First-principles data

With rev-vdW-DF2 on r2SCAN+rVV10 geometries, we obtain for the reaction Nb-O + H2 → Nb-H + H-O of one molecule with one Nb-O bond in amorphous Nb2O5 (at one 2 Å bond picked as typical, with the attacked Nb bonded to 6 O, and the leaving O to 2 Nb at an angle of 163° to the bond) (remark: barely checked against measurements; a learned potential made the glass; probably about 0.2 eV too low, to judge by coupled cluster on molecules; the search is unsure in glasses with a metal; reducing the cations instead may be far more favourable; the attacked bond doesn't fully break; a higher saddle may lie on the way) a transition-state energy relative to the gas-phase molecule and pristine glass of 1.79 eV and a ΔE‡ relative to the molecule's lowest minimum beside the bond of 1.27 eV.